Simulation summary

Compound & Space group & Case & Theory & avg. 1NN radial relaxation around the defect (+ outward, − inward) [Å] & Maximum host-atom displacement Δr$_{max}$ [Å] \\
\hline
Cs$_2$AgBiF$_6$ & Fm$\bar{3}$m & neutral Cs vacancy (V$_\text{Cs}$), 30 atoms per supercell & DFT (r2SCAN) & 0.105 & 0.164 \\
Tl$_5$RbCl$_5$Br & Pmmm & neutral Cl vacancy (V$_\text{Cl}$) (site 1 of 3), 24 atoms per supercell & DFT (PBE) & -0.062 & 0.095 \\
Heusler-type trimanganese silicide & - & neutral Mn vacancy (V$_\text{Mn}$) (next to 8 Mn), 32 atoms per supercell & DFT (PBE) & -0.099 & 0.099 \\
Zr$_4$TiC$_5$ & C2/m & neutral C vacancy (V$_\text{C}$) (next to 1 Ti and 5 Zr), 30 atoms per supercell & DFT (PBEsol) & 0.087 & 0.159 \\
GaB$_2$N$_2$As & Cm & neutral B vacancy (V$_\text{B}$) (2-fold site), 36 atoms per supercell & DFT (LDA) & 0.367 & 0.459 \\
GeSi$_2$N$_4$ & Pm & neutral N vacancy (V$_\text{N}$) (site 5 of 8), 28 atoms per supercell & DFT (PBE) & -0.041 & 0.074 \\
Sn$_2$S$_2$SeTe & P3m1 & neutral Sn vacancy (V$_\text{Sn}$) (next to 3 Se and 3 Te), biaxially strained by -0.75% in the (0001) plane (ordered-cell indices), supercell of 24 atoms & PBE+D3(BJ) & -0.254 & 0.658 \\
GeSiCSn & R3m & neutral Sn-on-Ge antisite, under -2% of biaxial strain in the (0001) plane (on the ordered crystal's own axes), 28-atom cell & DFT (PBE) & 0.107 & 0.135 \\